ScMo₂N₃ (P1̄, triclinic) | r²SCAN | mean atomic volume: 10.9 Å3/atom
Ag₂Cu₂O₂(SeO₃) (P1̄, triclinic) | r2SCAN+rVV10 | mean atomic volume: 12.6 Å3/atom
Ag₂Be₂SnS₅ (P2₁/c, monoclinic) | r2SCAN+rVV10 | mean atomic volume: 19.4 Å3/atom
Zn2PdIrS5 (Pm) | r2SCAN+rVV10 | mean atomic volume: 18.4 Å3/atom